Computed values

According to r2SCAN on r2SCAN+rVV10 geometries, a surface O atom (bonded to Si, and to Si of the adsorbate; 0.3 Å below the adsorbate-free surface's top heavy atom) beside the adsorbed product of the step O-Si(nPr)Cl2* + H → O-Si(nPr)Cl* + HCl (earlier: Si(nPr)Cl3 binds at O-H and loses Cl as HCl) on hydroxylated α-cristobalite SiO2(101) (single silanols, 4.9 OH/nm²) (coverage 0.61 per nm²) (remark: the product may have lower forms) has an initial-state Bader charge of O (no core hole) of -1.63 e and an O Bader charge (core-hole state, incl. hole charge) of -0.94 e. At the r2SCAN on r2SCAN+rVV10 geometries level, a surface O atom (bonded to 2 Al, and to Ti of the adsorbate; accepting an H bond from O; level with the adsorbate-free surface's top heavy atom) beside the adsorbed product of the step O-H* + TiCl4 → O-TiCl3* + HCl on (0001)-oriented α-Al2O3 with its surface hydroxylated to 15.3 bridging OH per nm² (coverage 0.73 per nm²) (remark: the product may have lower forms) shows an initial-state Bader charge of O (no core hole) of -1.34 e and an O Bader charge (core-hole state, incl. hole charge) of -0.84 e.